First-principles data

Within r2SCAN, an O atom (bonded to 3 In and 1 Ga; 3.47 Å from the defect) at an O vacancy holding two H (charge 0; as two H on metals; the missing O was bonded to 1 In, 1 Ga and 1 Zn; nearest metals Ga at 1.9 Å, Zn at 2.3 Å, In at 2.5 Å, Ga at 2.8 Å and Ga at 3.1 Å) in InGaZnO4 (amorphous) (remark: such values missed their lab check; a learned potential made the glass; includes a lasting rearrangement of the glass; the sign means little, as η is near 1) is found to have a nuclear quadrupole coupling constant C_Q of ¹⁷O of -2.29 MHz and a ηQ of 0.93.
the reaction Mo(N(CH3)2)* + H* → Mo* + HN(CH3)2* on Mo(110) was studied in rev-vdW-DF2 (remark: this method puts whole depositions too far uphill), where its reaction energy for separately adsorbed reactants and products equals 0.62 eV.
Within r2SCAN, a nearest-neighbor H_i–F_i pair in low quartz (silica) (charge state 0) is found to have a Bader charge of one O atom 4.2 Å from the defect center of -1.62 e, a Bader charge of one O atom 4.3 Å from the defect center of -1.61 e, a Bader charge of one O atom 4.5 Å from the defect center of -1.61 e, a Bader charge of one O atom 4.6 Å from the defect center of -1.61 e, a Bader charge of one Si atom 4.7 Å from the defect center of 3.23 e and a Bader charge of one Si atom 4.9 Å from the defect center of 3.24 e.
Within r2SCAN+rVV10, Ag adatom on freestanding perfect graphene, biaxially stretched by 2% (remark: this method missed its lab check) is found to have a binding strength at the deepest site, measured from the isolated atom (positive if bound) of 0.28 eV, a saddle-point energy for permeation relative to the free atom of 10.67 eV, an energy at the most stable site relative to bulk Ag of 2.88 eV and a transition-state energy of through-layer migration, bulk silver as reference of 13.83 eV.
Within ωB97M-V//r2SCAN+rVV10, the reaction Cr* + 3 Hhfac(g) → Cr vacancy holding 3 H + Cr(hfac)3(g) at a top Cr atom (originally bonded to 5 O) on clean Cr2O3(01-12) (1.32 nm² surface cell) (remark: r2SCAN+rVV10 missed its lab check on which materials etch) is found to have an overall ΔE per removed atom of -2.60 eV.
Within PBE0-D3(BJ)//ωB97X-D3(BJ), the gas-phase dissociative electron attachment e⁻ + GeCl3(dmae) → GeCl2(dmae) + Cl⁻ (dmae: 2-dimethylaminoethoxo) (remark: not checked against measurements) is found to have a thermodynamic threshold energy at 0 K of -0.03 eV.
an isolated neutral Sc–Xe atom pair (lowest potential curve found, separated-atom asymptote set to zero) was studied in scalar-relativistic r2SCAN (remark: not checked against measurements), where its interaction energy at a separation of 1.2 Å equals 90.56 eV, its interaction energy at a separation of 1.3 Å equals 64.27 eV, its interaction energy at a separation of 1.4 Å equals 45.91 eV, its interaction energy at a separation of 1.5 Å equals 32.81 eV, its interaction energy at a separation of 1.6 Å equals 23.35 eV and its interaction energy at a separation of 1.8 Å equals 11.89 eV.
Si on Ni's site paired with interstitial Ni in Ni3Si (Pm-3m) (lowest such form found) was studied in r2SCAN + dilute-defect thermodynamics (remark: not checked against measurements; uses lower magnetic states in which it wasn't relaxed), where its effective formation energy at 300 °C in the stoichiometric crystal equals 4.12 eV, its E_f^eff (300 °C, 0.2 at.% excess Ni) equals 4.87 eV and its E_f^eff (300 °C, 0.2 at.% excess Si) equals 3.38 eV.
gaseous ScOCl⁻ (doublet, anion of: chlorooxoscandium) was studied in ωB97X-D3(BJ), where its Hirshfeld charge of the scandium atom equals 0.07 e, its Hirshfeld charge of the oxygen atom equals -0.63 e, its Hirshfeld charge of the chlorine atom equals -0.43 e, its spin population (Hirshfeld) of the scandium atom equals 0.98, its spin population (Hirshfeld) of the oxygen atom equals 0.00 and its spin population (Hirshfeld) of the chlorine atom equals 0.02.
Within r2SCAN, CaF2 (Fm-3m) (fluorite-type structure, in shear on (001) along [100], other stresses relaxed) (remark: past the first instability in r2SCAN) is found to have a strain energy at 45.5% shear strain of 275.1 meV/atom and a strain energy at 49% shear strain of 308.0 meV/atom.
Within ωB97M-V//r2SCAN+rVV10, acetone adsorbed on bare monoclinic HfO2(-111) (intact molecule, surface coverage 0.76 nm^-2) (remark: a bond of the surface opens) is found to have an adsorption energy, negative when adsorption is favourable of -1.71 eV.
the elementary step *Al(N(CH3)2)F2 → *Al(N(CH3)2)F + *F on NiAl(110) (Al/Ni-terminated) was studied in optB88-vdW//rev-vdW-DF2 (remark: this method puts whole depositions too far uphill), where its reaction energy for separately adsorbed reactants and products equals 0.79 eV.
the gas-phase reaction ZrCl3(Me-amd) → ZrCl2(Me-amd) + Cl (Me-amd: N,N'-dimethylacetamidinato) was studied in a collision-limit estimate on r2SCAN-D4//PBE0-D3(BJ) (remark: not checked against measurements), where its upper-bound log10 k(p→∞) at 200 °C, with k in s⁻¹ equals -35.0, its upper-bound log10 k(p→∞) at 300 °C, with k in s⁻¹ equals -26.0 and its upper-bound log10 k(p→∞) at 400 °C, with k in s⁻¹ equals -19.7.
Within B2GP-PLYP-D3(BJ)//ωB97X-D3(BJ), the gas-phase dissociative ionization e⁻ + InMe2(OPh) → InMe(OPh)⁺ + CH3 + 2 e⁻ (remark: not checked against measurements) is found to have a thermodynamic threshold energy at 0 K of 9.26 eV.
The etch step (*Si)3SiH + F2(g) → (*Si)3SiF + HF(g) (F2 replacing H) on Si(111) with one H on each top Si atom (1.15 nm² surface cell) was studied in r2SCAN+rVV10 (remark: not checked against measurements), where its energy of the separated products relative to the separated reactants equals -6.65 eV, its ΔE_rxn (separated reactants → adsorbed products, before desorption) equals -6.79 eV and its product desorption energy equals 0.14 eV.
Within ωB97M-V//ωB97X-D3(BJ), the gas-phase dissociative ionization e⁻ + MoOCl(NEtMe) → MoOCl⁺ + NEtMe + 2 e⁻ (remark: not checked against measurements; a ground state's spin is unsure) is found to have a thermodynamic threshold energy at 0 K of 11.59 eV.
the gas-phase dissociative electron attachment e⁻ + PhEt → C8H9 (SMILES C[CH]c1ccccc1) + H⁻ (parent molecule: ethylbenzene) was studied in B2GP-PLYP-D3(BJ)//ωB97X-D3(BJ) (remark: not checked against measurements; spin-contaminated), where its thermodynamic threshold energy at 0 K equals 3.26 eV.
gaseous Rh(cod)⁻ (singlet, anion of: (1,5-cyclooctadiene)rhodium) was studied in ωB97X-D3(BJ) (remark: a ground state's spin is unsure), where its shortest Rh–C bond length (central atom to ligand) equals 2.003 angstrom and its maximum centre-to-ligand Rh–C distance equals 2.166 angstrom.
The Mo_Nb defect in ferroelectric lithium niobate (R3c, #161) was studied in DD-RSH-CAM, where its r_min(Mo–O), charge state q = +1 equals 1.76 angstrom, its off-centre displacement of the Mo atom at charge +1 equals 0.01 angstrom, its r_min(Mo–O), charge state q = 0 equals 1.75 angstrom, its off-centre displacement of the Mo atom at charge 0 equals 0.06 angstrom, its r_min(Mo–O), charge state q = -1 equals 1.91 angstrom and its off-centre displacement of the Mo atom at charge -1 equals 0.11 angstrom.
Within rev-vdW-DF2//r2SCAN+rVV10, the ligand transfer F* + Zn(CH3)2 → CH3* + ZnF(CH3), which hands CH3 to a top Zn atom (originally bonded to 4 F and 1 O) on fluorine-passivated wurtzite ZnO(10-10) with 11.9 fluorine atoms per nm² (1.34 nm² surface cell) (remark: not checked against measurements; the surface is metastable, as it has a lower form) is found to have an adsorption energy of the unreacted molecule (negative = exothermic) of -0.36 eV and an overall reaction energy for the lowest-energy surface structure found, separated reactants to separated products of 0.14 eV.
An ordered substitutional alloy with Sc occupying 1/2 of the Ga sites in gallium nitride (P6_3mc, #186) (wurtzite phase, neutral P3m1 GaScN2 cell with complete (0001) layers of Sc, sheared on the (10-10) plane in the [-12-10] direction, remaining stresses relaxed to zero) was studied in r2SCAN, where its strain energy at 1.4% shear strain equals 0.6 meV/atom, its strain energy at 3.5% shear strain equals 3.6 meV/atom, its strain energy at 7% shear strain equals 13.9 meV/atom, its strain energy at 10.5% shear strain equals 30.1 meV/atom, its strain energy at 14% shear strain equals 50.4 meV/atom and its strain energy at 17.5% shear strain equals 73.1 meV/atom.
the transition state of the gas-phase oxidative addition Ir(MeCp) + CH4 → IrH(MeCp)(CH3) (singlet pathway, elementary step 2 of 2) was studied in ωB97X-D3(BJ), where its abs(ν_imag) equals 185 1/cm, its iridium–hydrogen interatomic distance for the additional bond joining the reactants equals 1.97 angstrom, its Mayer bond order for the additional inter-reactant Ir-H bond equals 0.20 and its q_Hirshfeld (first reactant fragment) equals -0.12 e.
Within r2SCAN+rVV10, a wurtzite-phase Al0.67Sc0.33N (0001) layer between two grounded Ir-terminated IrAl (001) contacts (8 cation planes thick, ordered alloy with zigzag chains of the rarer cation, CsCl-type IrAl strained to fit the film, abrupt single-domain model, at the interface that the polarization points away from) (remark: not checked against measurements; the electrode is strained by up to 5.7%) is found to have an areal density of contacts between nitrogen in the film and iridium in the electrode of 12.1 per nm², a shortest N(film)–Ir(electrode) distance of 2.04 angstrom, an average N–Ir contact length (N in the film, Ir in the electrode) of 2.14 angstrom, an areal density of contacts between scandium in the film and iridium in the electrode of 12.1 per nm², a shortest Sc(film)–Ir(electrode) distance of 2.69 angstrom and an average Sc–Ir contact length (Sc in the film, Ir in the electrode) of 3.10 angstrom.
Within r2SCAN+rVV10, a surface Al atom (bonded to 6 Ru and 2 Al, and to O of the adsorbate; 0.1 Å above the adsorbate-free surface's top heavy atom) beside intact adsorbed acetic acid on bare RuAl(110) (coverage 1.00 per nm²) is found to have a min. Al-Ru bond distance of 2.53 angstrom, a longest Al–Ru bond length of 2.68 angstrom, a minimum Al–Al bond length of 2.95 angstrom, a longest Al–Al bond of 2.96 angstrom and an Al(surface)-O(adsorbate) bond distance of 1.93 angstrom.
Within r2SCAN, C14 Laves phase BaNa2 (r2SCAN-relaxed structure) (remark: a lower, magnetic state may exist) is found to have a resistivity–mean free path product for transport along a, constant-λ approximation of 33.3 ×10⁻¹⁶ Ω m², a ρλ along the c axis at constant λ of 55.5 ×10⁻¹⁶ Ω m² and a constant-mean-free-path ρλ (harmonic mean over the three principal axes) of 38.4 ×10⁻¹⁶ Ω m².
the gas-phase reaction Hf(NMe2)4(AsH3) → Hf(NMe2)4 + AsH3 was studied in ωB97M-V//PBE0-D3(BJ) (remark: not checked against measurements; a ligand is only loosely held), where its bond dissociation enthalpy at 298 K equals 14.8 kJ mol⁻¹, its Gibbs free energy of reaction at 298 K and 1 bar equals -25 kJ mol⁻¹, its Gibbs free energy of reaction at 500 K and 1 bar equals -54 kJ mol⁻¹ and its Gibbs free energy of reaction at 700 K and 1 bar equals -83 kJ mol⁻¹.
Within HSE06 on r2SCAN geometries, an O atom (bonded to 4 In; 3.37 Å from the defect) at interstitial H (charge -1; as a hydroxyl; nearest metals Ga at 2.5 Å, Ga at 2.5 Å, In at 2.5 Å, In at 2.6 Å and In at 2.7 Å) in amorphous ternary oxide containing indium and gallium in a mole ratio of 3 to 1 (remark: such values missed their lab check; a learned potential made the glass; metals trap two of the electrons, and in HSE06 such forms are almost never as stable as charge +1) is found to have a nuclear quadrupole coupling constant C_Q of ¹⁷O of -1.74 MHz.
the gas-phase dissociative ionization e⁻ + PEt → P⁺ + C2H5 + 2 e⁻ was studied in CCSD(T)//ωB97X-D3(BJ) (remark: not checked against measurements), where its thermodynamic threshold energy at 0 K equals 13.00 eV.
an isolated neutral Be–Co atom pair (in the lowest electronic state located) was studied in scalar-relativistic r2SCAN, where its energy of the HOMO with the atoms 1.4 Å apart equals -4.51 eV, its energy of the HOMO with the atoms 1.5 Å apart equals -4.34 eV and its energy of the HOMO with the atoms 1.6 Å apart equals -4.16 eV.
rutile-type TiO2 ((111) film strained to 25% of the lattice mismatch with WO2, space group C2/c, ideal rutile axes with a ≤ b) was studied in r2SCAN+rVV10 (remark: not checked against measurements), where its lattice parameter a equals 4.624 angstrom, its b-axis lattice constant equals 4.624 angstrom, its c lattice parameter equals 2.942 angstrom, its formula-unit volume equals 31.45 Å^3 and its maximum lattice angle deviation from 90° equals 0.9 degrees.
Within r2SCAN + a Boltzmann size-effect model, tetragonal Ru2YSi2 (I4/mmm, #139) ((101) single crystal, in-plane transport perpendicular to [010], fully diffuse surface scattering (p = 0)) (remark: not checked against measurements; its bulk resistivity comes from a calculation that missed its lab check) is found to have an electrical resistivity as a 5 nm thin film at 295 K of 21.6 micro-ohm cm, an electrical resistivity as a 10 nm thin film at 295 K of 16.9 micro-ohm cm and an electrical resistivity as a 20 nm thin film at 295 K of 14.5 micro-ohm cm.
a 5-atom Cu cluster on TiN(111), with a full layer of O in the places of the next N, and H on one O in three (unreacted with the surface) was studied in PBEsol (remark: the same calculation in r2SCAN+rVV10 missed its lab check; an idealized termination; the flat form isn't level), where its energy of the heaped or upright form less the flat-lying form equals -0.26 eV.